Simulation summary

Q: What does GGA-PBEsol give for a suspended 1.27 nm diameter [110]-oriented nanowire of cobalt (Co) (#225) (30 atoms/cell, 300 K, I ∥ wire axis, site-projected within atomic spheres)?
A: The share of the ballistic conductance (on the undercoordinated atoms) is 56.0 %.

Q: What does PBEsol ΔSCF on r2SCAN geometries give for an O atom occupying a P lattice site paired with an O atom occupying a P lattice site (O_{P}–O_{P}) in gallium phosphide (GaP) (charge -2, atom: O with 3 Ga at 1.88 to 2.01 Å, part of the defect) (remark: such values missed their lab check; one k-point can split like atoms by about 0.3 eV)?
A: The core-level O 1s binding-energy shift (relative to O on P's site at charge +1) is -1.90 eV.

Q: What does r2SCAN+rVV10 give for the band of the N-H stretch of hydrogen-bonded NH bonded to two Si (one mode per cell) at the reacting site before the step N-H* + Hf(NMe2)4 → N-Hf(NMe2)3* + HNMe2 on amorphous Si3N4 with 4.3 NH2 and 4.3 NH per nm² (1.2 nm² cell) (remark: such values missed their lab check in r2SCAN+rVV10; one small patch, and a learned potential made the glass)?
A: The harmonic wavenumber is 3440 cm-1 and the harmonic wavenumber with D in place of H is 2519 cm-1.

Task: estimate the ωB97M-V//ωB97X-D3(BJ) result for gas-phase protolytic ligand exchange between In(CH3)3 and HN(CH3)2 forming In(N(CH3)2)(CH3)2 and CH4.
Answer: Eckart tunneling factor at the highest transition state (100 °C) 6.7, Eckart tunneling factor at the highest transition state (200 °C) 2.9, Eckart tunneling factor at the highest transition state (300 °C) 2 and Eckart tunneling factor at the highest transition state (400 °C) 1.7